DFT results

When an O atom (bonded to 2 In, 1 Ga and 1 Zn; to 1 In, 1 Ga and 1 Zn without the defect; 3.88 Å from the defect) at an O vacancy (charge +2; the missing O was bonded to 2 In and 2 Zn; nearest metals Zn at 1.6 Å, Zn at 1.9 Å, In at 2.5 Å, In at 2.6 Å and Ga at 3.0 Å) in melt-quenched amorphous InGaZnO4 (quench rate 270 K/ps) is calculated with HSE06 on r²SCAN geometries (remark: such values missed their lab check; a learned potential made the glass; includes a lasting rearrangement of the glass; the sign means little, as η is near 1), the ¹⁷O NMR quadrupolar coupling parameter C_Q is 3.14 MHz.